Computed values

wurtzite AlN [P63mc], Os on Al's site, charge 0, spin 1/2, about Cs symmetry, nucleus: Al with 4 N at 1.85 to 1.89 Å, 3.26 Å from the atom with the most spin, mean of 2 alike
functional: HSE06
remark: the isotropic part lacks core polarization
²⁷Al Fermi contact coupling A_iso: 31.3 MHz
²⁷Al anisotropic hyperfine constant b (A∥ = a + 2b): 2.15 MHz